First-principles data

Calculations on a surface Hf atom (bonded to 6 O; 1.7 Å below the adsorbate-free surface's top heavy atom) beside intact adsorbed hexafluoroacetylacetone (enol) on aminated monoclinic HfO<sub>2</sub>(001) with 3.8 × 10¹⁴ cm⁻² bridging NH<sub>2</sub> and 3.8 × 10¹⁴ cm⁻² bridging OH (θ = 0.95 nm⁻²) with r2SCAN on r2SCAN+rVV10 geometries (remark: the surface is metastable, as it has a lower form; at best metastable, as a reacted form is lower; a bond of the surface opens) yield a Bader charge on Hf in the ground state of 2.61 e and a final-state Bader charge of Hf, including the core-hole charge of 2.76 e.